Computed values

Within r²SCAN, DyNi3Al9 [R32] is found to have an ε′(633 nm) of 12 and an imaginary permittivity ε″ at 633 nm of 21. Within r²SCAN, Sr2Rh9B6 [P6/mmm, No. 191] is found to have an ε′(633 nm) of -1.6 and an imaginary permittivity ε″ at 633 nm of 17. PaCuSi [P6_3/mmc, No. 194] was studied in r²SCAN, where its ε′(633 nm) equals 1.8 and its imaginary permittivity ε″ at 633 nm equals 23. Within r²SCAN, Sc4Pt2Zn5 [P2/m] is found to have an ε′(633 nm) of -8.7 and an imaginary permittivity ε″ at 633 nm of 12. Ca3NbPd12 [P4/mmm] was studied in r²SCAN, where its ε′(633 nm) equals -1.1 and its imaginary permittivity ε″ at 633 nm equals 24. Within r²SCAN, La2NiAuC [P4/mmm, No. 123] is found to have an ε′(633 nm) of -2.2 and an imaginary permittivity ε″ at 633 nm of 15. Within r²SCAN, Ti5Si2Bi [I4/mcm] is found to have an ε′(633 nm) of 4.8 and an imaginary permittivity ε″ at 633 nm of 18. Ta2NbW5 [I4/mmm, No. 139] was studied in r²SCAN, where its ε′(633 nm) equals -5.2 and its imaginary permittivity ε″ at 633 nm equals 19.